DFT results

With DFT-PBEsol, we obtain for the iron zirconium silicide Fe4Zr5Si3 in C2 a Zr-site bond length averaged over the 3 nearest neighbours of 2.587 Å.